Calculated properties

## Co4NbTi5(1 1 0) surface (#123), 6.3 Å thick
r²SCAN results
remark: doubtful
average DOS within approximately ±0.2 eV of the Fermi level: 0.652 states/eV per atom
electron spin polarization in an energy window around EF: -3.57 %
largest single-site spin moment (m_max): 1.354 μB

## Sr2SiGeS6 (Fm-3m)
SevenNet-l3i5 (machine-learned potential) results
mean atomic volume: 22.3 Å3/atom

## ordered Mg0.5Zn0.5S(11-20) surface (#156), 3.9 Å thick
r²SCAN results
theoretical min. direct gap: 3.909 eV

## WMoS4, V substituting for Mo in a sheet, 1 in 6
r²SCAN results
lattice parameter along the a axis: 3.186 Å
cell length b: 5.520 Å
z_max − z_min of the atomic positions: 3.109 Å
mean distance between the dopant and its 6 nearest neighbours: 2.358 Å
per-atom area change ΔA/A0: 0.195 %

## SmTlSe2 (R-3m)
PBEsol+U results
magnetic moment per atom: 1.45 Bohr magnetons per atom

## SnHgCu2Te4 (#121), substitutional iodine impurity at the tellurium site (ITe), sublattice concentration 1/16
HSE results
substitution energy E_sub: 0.54 eV

## Cr2ScRbO8 (#12), neutral chromium interstitial (Cr(i)), 36 atoms/cell
r²SCAN results
maximum displacement of a host atom from its unrelaxed position: 0.770 Å

## VCsSe2(0 0 1) surface (#15), 5.3 Å thick
GGA-PBEsol results
magnetic moment per atom: 0.50 Bohr magnetons per atom